At the B2GP-PLYP-D3(BJ)//ωB97X-D3(BJ) level, the gas-phase ion-pair formation e⁻ + Hf(NMe2)(OH) → Hf(OH)⁺ + NMe2⁻ + e⁻ (remark: not checked against measurements) shows a thermochemical threshold Eth(0 K) of 10.01 eV.